formula, case, method, remark, result
clean ZrN(100) surface, "ordered monolayer of the phosphonic acid C18H39O3P (R-PO(OH)2 → RPO3H* + ½ H2, R = octadecyl), coverage 3.82 molecules nm⁻², 2 per surface cell", rev-vdW-DF2, this kind of calculation missed its lab check; such tilts were far too large, average angle between the molecular tails and the surface normal 49 °
one adsorbed B atom on an Os(0001) substrate, -, RPBE, not checked against measurements, "E_ads (vs. isolated atom, negative = bound) -6.109 eV"